Calculated properties

Q: What does r²SCAN give for S substituting for Si at the Σ9 (221)[1-10] symmetric tilt grain boundary in fluorite CoSi2 (replacing silicon 0.2 Å from the grain-boundary plane, one solute atom for every 1.27 nm²) (remark: not checked against measurements)?
A: The solute segregation energy, referenced to a substitutional site in bulk CoSi2 (negative values favour segregation) is -0.81 eV.